Computed values

compound & functional & remark & result \\
\hline
Al0.5Ga0.5N/In0.3125Al0.5Ga0.1875N on GaN(0001) & HSE06 with spin–orbit coupling & - & ΔE$_c$ (In$_{0.3125}$Al$_{0.5}$Ga$_{0.1875}$N relative to Al$_{0.5}$Ga$_{0.5}$N) -0.996 eV; calculated band gap of Al$_{0.5}$Ga$_{0.5}$N 4.121 eV \\
TiAl-ended Ti$_3$AlN(111) (antiperovskite type) with a Ru(0001) overlayer & r2SCAN+rVV10 & this method failed its lab check & work of separation 5.86 J/m2; work of adhesion (capped at twice the metal surface energy) 5.86 J/m2; contact angle θ 36 deg \\